We ran SevenNet-l3i5 (machine-learned potential) on Co6BSnPb (space group P4/nmm) and found that its modulus of rigidity (Hill average) is 46.79 GPa, its E_Hill is 127.0 GPa, its highest zone-center phonon frequency of the computed cell is 652.6 cm^-1, its energy relative to the F-43m ordering is 1.813 meV atom⁻¹, its νH is 0.357 and its longitudinal wave speed cL in a polycrystal is 4.519 km/s.